{"compound": "wurtzite beryllium oxide", "system": "fluorine–boron defect pair (F_O–B_Be), C1 geometry, q = 0", "method": "HSE06 at r2SCAN's lattice", "shortest B–O bond length at the defect [Å]": 1.468, "mean F–Be distance (defect F to 3 Be neighbours) [Å]": 1.696}